crystal	space group	case	functional	remark	result
(110) face of Si with one Si–H bond per top-layer atom	-	ordered monolayer of the alkyne C14H26 (Si-H* + R-C≡CH → Si-CH=CHR*, R = dodecyl)	BEEF-vdW on rev-vdW-DF2 geometries	this kind of calculation missed its lab check	surface density that minimises the energy per molecule, of the two values 3.19 and 4.79 3.19 molecules/nm²
amorphous hydrogenated carbon (a-C:H) containing 36 at.% hydrogen (C₉₆H₅₄ model)	-	reaction C=C + HCl → C(Cl)-CH of one molecule with one C=C bond, at one 1.37 Å bond picked for a low product, with the attacked C bonded to 1 H and 2 C, and the double bond's other C to 3 C at angles of 108° and 127° to the bond	r²SCAN+rVV10	the glass is a bond-switching model; the molecule is no longer intact at the start	calculated cell bandgap at the Γ point with the molecule adjacent, prior to reaction 0.95 eV
ZnF₂(110) surface	-	ligand transfer F* + NbCl5 → Cl* + NbFCl4, which hands Cl to a top Zn atom (originally bonded to 5 F), 1.65 nm² cell	RPBE//r²SCAN+rVV10	not checked against measurements; the product has a lower form	energy of the separated products relative to the separated reactants 0.12 eV; E_des of the gaseous product -0.01 eV
hydrolysis of the Zn–Te bond in the ZnTe cluster model Zn(OH)(H₂O)₂-TeH by H2O in aqueous solution	-	3 further explicit waters, in pure water, hydrolysis	ωB97M-V/C-PCM//B3LYP-D4	this method missed its lab check; the vibrations don't confirm a saddle; the metal has fewer neighbors than in many solids, so may react far more easily than its film; the metal may hold too few waters; ωB97M-V's barriers on metals are below measured ones	Δ‡G at 25 °C (greatest increase from the reactants or any preceding local minimum) 56.3 kJ/mol; log₁₀(k_TST/s⁻¹) per bond (pure H₂O, 25 °C) 2.9
boron nitride (BN)	F4̄3m, cubic	interstitial H neighboring a S atom occupying a N lattice site (Hᵢ–S(N)), charge +1, spin 1/2, about Cs symmetry, nucleus: B with 3 N at 1.52 to 1.54 Å and 1 S at 1.78 Å, 2.57 Å from the atom with the most spin	r²SCAN on HSE06 geometries	this charge is never the stable one	C_Q(¹¹B) 0.94 MHz; N↑ − N↓ in the atom's Voronoi cell 0.030 electrons
COOH adsorbed on Rh(211) precovered with 1.7 acac per nm²	-	1.78 nm² cell, acac: acetylacetonate	optB88-vdW//rev-vdW-DF2	the same calculation in rev-vdW-DF2 missed its lab check on clean surfaces	formation energy taking H₂O(g), CH₄(g) and H₂(g) as reference states 0.57 eV
cobalt diffusion along the (101̄1)[12̄10] symmetric tilt grain boundary in hexagonal close-packed ruthenium	-	-	PBEsol	the same calculation in r2SCAN missed its lab check	E_m(Co_Ru–V_Ru) along [12̄10] 2.09 eV; E_m(Co_Ru–V_Ru) along [101̄2̄] 2.69 eV; E_m^[12̄10] (Co interstitial/interstitialcy) 0.74 eV; E_m^[101̄2̄] (Co interstitial/interstitialcy) 2.22 eV
the reaction PFO* → PO* + F* on Pt(111)	-	-	rev-vdW-DF2	this method missed its lab check	energy barrier for the surface reaction from the adsorbed initial state 1.10 eV
adsorbed Al4 cluster on the basal plane of monolayer 1T-SnS₂	-	unreacted with the surface	r²SCAN+rVV10	this method missed its lab check; rests on an intact structure that is metastable against reacting with the surface; the flat form isn't level	flat-lying to heaped or upright conversion energy 0.92 eV
Hf₀.₅Zr₀.₅O₂ (polar orthorhombic, No. 29) doped with Gd on 12.5% of cation sites and F on 6.25% of anion sites	-	stress-free, one quasi-random Hf14Zr14Gd4O60F4 cell	r²SCAN+rVV10	-	average low-frequency dielectric constant at constant strain 22.2; ε_a at fixed strain (static, long axis) 19.7; static relative permittivity ε_r along the b axis at constant strain 22.8; clamped static relative permittivity along the polar axis c 24.1
zinc(II) selenide (ZnSe)	-	C atom occupying a Zn lattice site (C(Zn)), neutral	r2SCAN	-	nearest-neighbor C–Se distance (4 Se atoms) 2.31 angstrom; spring constant along the C–Se axis for each of the 4 nearest Se atoms 1.4 eV/Å²
monoclinic hafnium dioxide	-	Si atom occupying a Hf lattice site neighboring a Nb atom occupying a Hf lattice site (Si(Hf)–Nb(Hf)), net spin 1 μB at charge +2 and 0 μB at charge +1	r2SCAN	the same atoms are lower as another defect; one charge would lose its carrier to a band; from an extrapolated curve; such values missed their lab check	E(q = +2, R_eq of q = +1) − E(q = +2, R_eq of q = +2) 0.77 eV; S (q = +2, from the q = +1 geometry) 22
aqueous Si-N bond scission in Si(OH)F₂-NHSiH₃ (a cluster representing silicon nitride) by H₃PO₄ in the presence of H₃O⁺	-	3 further explicit waters, etchant at 1 mol/L, its parts already together, associative path	ωB97M-V/SMD//B3LYP-D4	this method missed its lab check; ωB97M-V's Si-N barriers are far below those from measured etch rates	gas-phase electronic energy term in the Gibbs free energy barrier ΔG‡ at 25 °C 10.0 kJ/mol; implicit solvation contribution to the free energy barrier at 25 °C -37.1 kJ/mol; zero-point correction to the Gibbs free energy barrier at 25 °C 18.8 kJ/mol; finite-temperature enthalpy correction to the Gibbs free energy barrier (without ZPVE) at 25 °C -3.3 kJ/mol; −TΔ‡S (25 °C) 62.9 kJ/mol
intermediate in the aqueous cleavage of the Si-C bond of Si(OH)3-CH2Si(OH)3 (a cluster model of SiC or SiCO) by F⁻	-	3 further explicit waters, etchant at 1 mol/L, associative path; at this point: adduct	B3LYP-D4/C-PCM	-	Si–C(leaving group) distance 1.885 angstrom; new Si–F bond length 1.790 angstrom; ∠(new ligand–central atom–leaving group) 91 degrees
amorphous Al₂O₃ with 7.2 OH groups/nm²	-	N atom (bonded to 2 C and Zr; one of 3 alike) of intact adsorbed Zr(NMe2)4, coverage 0.45 per nm²	PBEsol ΔSCF on r²SCAN+rVV10 geometries	its lab check passed, but had no case like this; one small patch, and a learned potential made the glass; the surface is metastable, as it has a lower form; at best metastable, as a reacted form is lower	N 1s binding energy (referenced to the vacuum level of the adsorbate-free surface, calibrated to one measured line) 403.09 eV
In2O3 (Ia-3) with Ce on 6.25% of the In sites (1.9×10²¹ cm⁻³)	-	periodic array of neutral dopants, site beside 6 O, at the undoped r2SCAN lattice, site symmetry 2, no spin-orbit coupling	TASK on r²SCAN geometries	not checked against measurements; another form is close in energy, and other methods may prefer it; dopant states pin the Fermi level, so the carrier count is an estimate	mean energy of the second-lowest majority-spin Ce f level in the conduction band (above the valence band edge) 4.59 eV; bottom of the second-lowest majority-spin Ce f level in the conduction band (above the valence band edge) 4.39 eV; top of the second-lowest majority-spin Ce f level in the conduction band (above the valence band edge) 4.62 eV; filling of the second-lowest majority-spin Ce f level in the conduction band 0.0 %; share on Ce of the second-lowest majority-spin Ce f level in the conduction band 87 %
adsorbed In4 cluster on the basal plane of monolayer 1T-PtSe₂	-	unreacted with the surface	r²SCAN+rVV10	this method missed its lab check	flat-lying to heaped or upright conversion energy 0.60 eV
interstitial O near the interface of Al2O3 on cation-terminated In0.5Ga0.5As(001)	-	5.8 Å into the amorphous Al2O3 from interface 1, the upper cation-terminated (001) face of In0.5Ga0.5As against Al2O3, bonded to 2 Al + 1 O at charge 0, bonded to 3 Al at charge -2	HSE06	one site in one model; shallow levels aren't counted; includes a wider rearrangement of the stack	charge state with the lowest formation energy at every Fermi level in the In₀.₅Ga₀.₅As gap -2 e
amorphous 10:1:1 indium-gallium-zinc oxide	-	In atom (bonded to 6 O at 2.07 to 2.29 Å), defect-free, quenched sample 6	r2SCAN	such values missed their lab check, which had only other elements; a learned potential made the glass	C_Q (e²qQ/h) of ¹¹⁵In -159 MHz; electric field gradient asymmetry parameter 0.60
a-In-Zn-O (cation ratio In:Zn = 1:3)	-	O atom (bonded to 4 Zn at 1.90 to 2.05 Å), defect-free, quenched sample 7	HSE06 on r²SCAN geometries	such values missed their lab check; a learned potential made the glass	¹⁷O quadrupolar coupling constant C_Q 1.61 MHz
V2N	P-31m	dissolved Be, rich limits set by the pure elements or spontaneous vacancies, ignoring other compounds	optB86b-vdW on r²SCAN geometries	not checked against measurements	V-rich equilibrium activation enthalpy of interstitial diffusion, with its most stable site as the zero of energy 2.65 eV; N-rich equilibrium activation enthalpy of interstitial diffusion, with its most stable site as the zero of energy 4.05 eV
the reaction Co(CH2CHCH2)(CO)3* → Co(CO)3* + CH2CHCH2* on Co/Si-terminated CoSi(100) precovered with 2.6 N(CH3)2 per nm²	-	1.56 nm² cell	RPBE//rev-vdW-DF2	the path may rise further; only an estimate, as no saddle converged; further bonds break past the saddle	transition-state level on the energy profile, with the gas-phase reactant as zero 1.02 eV
gas-phase formation of GaH(CH₃)₂ and GeH₃CH₃ from Ga(CH₃)₃ and GeH₄ via ligand exchange	-	-	ωB97M-V//ωB97X-D3(BJ)	-	Eckart tunnelling factor κ at 100 °C for the highest TS 1.1; Eckart tunnelling factor κ at 200 °C for the highest TS 1.1; Eckart tunnelling factor κ at 300 °C for the highest TS 1; Eckart tunnelling factor κ at 400 °C for the highest TS 1
ordered Mg₀.₁₂₅Zn₀.₈₇₅Se	F4̄3m, cubic	interstitial Al (Alᵢ), an ordered alloy	HSE06	a lower state may be missing; the guest may have taken a host atom's site; the host's gap may be too narrow; this method missed its lab check	trap level E_t − E_v (+1/+3) 1.70 eV; trap depth E_c − E_t (+1/+3) 0.80 eV